First-principles data

r2SCAN predicts that interphase-boundary diffusion of C along coincidence-matched Ru(0001)/N-terminated TiN(111) (16:13 heterointerface supercell, azimuthal angle 13.9°, misfit strain of 0.3% and 0.3% accommodated in TiN) (remark: this method missed its lab check; an idealized interface) has an activation energy including any defect formation (along [2-1-10]) of 1.28 eV, an activation energy including any defect formation (along [01-10]) of 1.28 eV, an activation energy in the easiest direction minus the bulk's of -0.17 eV and an activation energy in the easiest direction minus the bulk's, plus the segregation energy of -0.50 eV.

PBEsol gives C diffusion along the coherent interface of Ir(111) with Ru(0001) (commensurate 1:1 supercell, rotated 0°, with Ru strained 0.5%/0.5%) (remark: the same calculation in r2SCAN missed its lab check; an idealized interface) an activation energy including any defect formation (along [-101]) of 1.44 eV, an activation energy including any defect formation (along [1-21]) of 1.44 eV, an activation energy in the easiest direction minus the bulk's of -0.30 eV and an activation energy in the easiest direction minus the bulk's, plus the segregation energy of -0.77 eV.

RPBE gives C diffusion along the coincidence interface of Ir(111) with Ta-terminated WC-type TaN(0001) (matched at 16:13 surface cells, rotated by 13.9°, TaN strained by 2.7% and 2.7%) (remark: the same calculation in r2SCAN missed its lab check; an idealized interface) an activation energy including any defect formation (along [-101]) of 2.48 eV, an activation energy including any defect formation (along [1-21]) of 2.48 eV, an activation energy in the easiest direction minus the bulk's of 0.99 eV and an activation energy in the easiest direction minus the bulk's, plus the segregation energy of -0.94 eV.

RPBE predicts that Pt diffusion along the coincidence interface of Cu(111) with Ti-terminated TiN(111) (matched at 4:3 surface cells, rotated by 30°, TiN strained by -2.4% and -2.4%) (remark: the same calculation in r2SCAN missed its lab check; an idealized interface) has an activation energy including any defect formation (along [-101]) of 1.44 eV, an activation energy including any defect formation (along [1-21]) of 1.44 eV, an activation energy in the easiest direction minus the bulk's of -0.61 eV and an activation energy in the easiest direction minus the bulk's, plus the segregation energy of -1.08 eV.

RPBE gives Re diffusion along the (10-12)[1-210] symmetric tilt grain boundary in hcp Ru (remark: the same calculation in r2SCAN missed its lab check) an activation energy including any defect formation (along [1-210]) of 3.58 eV, an activation energy including any defect formation (along [10-1-1]) of 4.01 eV, an activation energy in the easiest direction minus the bulk's of -1.36 eV and an activation energy in the easiest direction minus the bulk's, plus the segregation energy of -1.41 eV.

DD-PBE0 predicts that Ge self-diffusion along the Σ9 (221)[1-10] symmetric tilt grain boundary in diamond-cubic Ge (with charge 0) (remark: not checked against measurements; its electronic state is unsure) has an activation energy including any defect formation (along [11-4]) of 3.08 eV.

RPBE gives W diffusion along the Σ7 (321)[-111] symmetric tilt grain boundary in fcc Ir (remark: the same calculation in r2SCAN missed its lab check) an activation energy including any defect formation (along [-111]) of 2.73 eV, an activation energy including any defect formation (along [1-45]) of 2.73 eV, an activation energy in the easiest direction minus the bulk's of -1.85 eV and an activation energy in the easiest direction minus the bulk's, plus the segregation energy of -1.86 eV.

r2SCAN gives W self-diffusion along the Σ11 (332)[1-10] symmetric tilt grain boundary in bcc W (remark: this method missed its lab check) an activation energy including any defect formation (along [1-10]) of 3.49 eV, an activation energy including any defect formation (along [11-3]) of 3.40 eV and an activation energy in the easiest direction minus the bulk's of -2.09 eV.

r2SCAN gives tungsten diffusion along the coincidence-site-lattice interface between iridium (111) and titanium-terminated TiN(111) (16:13 heterointerface supercell, azimuthal angle 13.9°, misfit strain of 0.8% and 0.8% accommodated in TiN) (remark: this method missed its lab check; an idealized interface; metastable, as the host can rebuild around the defect) an activation energy including any defect formation (along [-101]) of 4.37 eV, an activation energy including any defect formation (along [1-21]) of 4.37 eV, an activation energy in the easiest direction minus the bulk's of -0.49 eV and an activation energy in the easiest direction minus the bulk's, plus the segregation energy of -0.24 eV.

PBEsol gives O diffusion along the Σ13 (320)[001] symmetric tilt grain boundary in fcc Cu (remark: the same calculation in r2SCAN missed its lab check) an activation energy including any defect formation (along [001]) of 0.55 eV, an activation energy including any defect formation (along [2-30]) of 1.46 eV, an activation energy in the easiest direction minus the bulk's of -0.02 eV and an activation energy in the easiest direction minus the bulk's, plus the segregation energy of -1.18 eV.

PBEsol gives W diffusion along the coincidence interface of Mo(110) with Ta-terminated WC-type TaN(0001) (matched at 15:14 surface cells, rotated by 0.4°, TaN strained by 1.4% and -0.7%) (remark: the same calculation in r2SCAN missed its lab check; an idealized interface) an activation energy including any defect formation (along [-111]) of 4.61 eV, an activation energy including any defect formation (along [1-12]) of 4.29 eV, an activation energy in the easiest direction minus the bulk's of -0.19 eV and an activation energy in the easiest direction minus the bulk's, plus the segregation energy of -0.20 eV.

RPBE predicts that Co diffusion along the coincidence interface of Cu(111) with Al-terminated wurtzite AlN(0001) (13:9 heterointerface supercell, azimuthal angle 13.9°, misfit strain of -2.2% and -2.2% accommodated in AlN) (remark: the same calculation in r2SCAN missed its lab check; an idealized interface) has an activation energy including any defect formation (along [-101]) of 1.72 eV, an activation energy including any defect formation (along [1-21]) of 1.72 eV, an activation energy in the easiest direction minus the bulk's of -0.12 eV and an activation energy in the easiest direction minus the bulk's, plus the segregation energy of -0.19 eV.

PBEsol predicts that diffusion of Cu along the Rh(111)–β-Si3N4(0001) coincidence boundary (25:3 heterointerface supercell, azimuthal angle 30°, misfit strain of 2% and 2% accommodated in Si3N4) (remark: the same calculation in r2SCAN missed its lab check; an idealized interface) has an activation energy including any defect formation (along [-101]) of 2.97 eV, an activation energy including any defect formation (along [1-21]) of 2.97 eV, an activation energy in the easiest direction minus the bulk's of -0.81 eV and an activation energy in the easiest direction minus the bulk's, plus the segregation energy of -1.39 eV.

PBEsol predicts that Sn interface diffusion at the Cu(111) ∥ TaN(0001) CSL interface (WC-type TaN, N termination) (4:3 heterointerface supercell, azimuthal angle 30°, misfit strain of -0.6% and -0.6% accommodated in TaN) (remark: the same calculation in r2SCAN missed its lab check; an idealized interface) has an activation energy including any defect formation (along [-101]) of 1.12 eV, an activation energy including any defect formation (along [1-21]) of 1.12 eV, an activation energy in the easiest direction minus the bulk's of -0.66 eV and an activation energy in the easiest direction minus the bulk's, plus the segregation energy of -0.61 eV.

RPBE gives H diffusion along the coincidence interface of Mo(110) with N-terminated TiN(111) (matched at 14:13 surface cells, rotated by 0.8°, TiN strained by 0.2% and -2.7%) (remark: the same calculation in r2SCAN missed its lab check; an idealized interface) an activation energy including any defect formation (along [-111]) of 0.66 eV, an activation energy including any defect formation (along [1-12]) of 0.66 eV, an activation energy in the easiest direction minus the bulk's of 0.51 eV and an activation energy in the easiest direction minus the bulk's, plus the segregation energy of -0.19 eV.

PBEsol gives H interface diffusion at the Rh(111) ∥ TaN(0001) CSL interface (WC-type TaN, N termination) (16:13 heterointerface supercell, azimuthal angle 13.9°, misfit strain of 1.5% and 1.5% accommodated in TaN) (remark: the same calculation in r2SCAN missed its lab check; an idealized interface) an activation energy including any defect formation (along [-101]) of 0.41 eV, an activation energy including any defect formation (along [1-21]) of 0.41 eV, an activation energy in the easiest direction minus the bulk's of -0.08 eV and an activation energy in the easiest direction minus the bulk's, plus the segregation energy of -0.12 eV.